| Formula | System | Theory | Remark | E(Ce at site) − E(Ce at mid-film), negative if favorable [eV per Ce] |
|---|---|---|---|---|
| freestanding ZrO2 membrane with (001) faces and 6 cation layers, derived from the polar oIII polymorph (Pca2_1) | polar axis c, 1×2 cell, with 2 × (OH⁻ added on the positive face and H⁺ added on the negative face), doped with 1 Ce for Zr per 53 Å² cell, dopants in the outermost cation layer at the polarization's negative face | LDA on r2SCAN+rVV10 geometries | the same calculation in r2SCAN+rVV10 missed its lab check | -0.649 |